DFT results

PBEsol gives Al on the Ca site (AlCa) in tetragonal CaPd5Se [P4/mmm] (1 in 4) a lattice constant a of 4.026 Å, a lattice constant c of 7.021 Å, a mean distance from the doped site to its 12 nearest neighbours of 2.773 Å and a change in volume per atom of -1.959 %.
HSE06 predicts that a trigonal AlBN2(11-20) slab [P3m1] (5.7 Å film) has an ionization potential of 5.87 eV.